DFT results

crystal	system	method	remark	result
(2×2)-O_fcc/Ir(111) at θ_O = 0.25	Hf atom (in HfI3; bonded to 3 I, and to 2 O and 2 Ir of the surface) of reacted HfI4 (split into HfI3 (on Ir and O) and I (on Ir)), at a coverage of 0.98/nm²	RPBE ΔSCF on r2SCAN+rVV10 geometries	its lab check passed, but had no case like this; its calibration, in a metal, may not carry over; other products may be lower; less sure for a transition metal in a compound	Hf 4f7/2 binding energy (referenced to the Fermi level, calibrated to one measured line) 15.20 eV
aminated monoclinic HfO2(001) (bridging NH2: 3.8 nm⁻², bridging OH: 3.8 nm⁻²)	surface Hf atom (bonded to 5 O and N, and to O of the adsorbate; 1.3 Å below the adsorbate-free surface's top heavy atom) beside intact adsorbed acetic acid, at a coverage of 0.95/nm²	HSE06 ΔSCF on r2SCAN+rVV10 geometries	its lab check passed, but had no case like this; the surface is metastable, as it has a lower form; its calibration, in a metal, may not carry over; at best metastable, as a reacted form is lower; a bond of the surface opens; less sure for a transition metal in a compound	BE(Hf 4f7/2) relative to E_vac of the surface prior to adsorption (single-line experimental calibration) 20.69 eV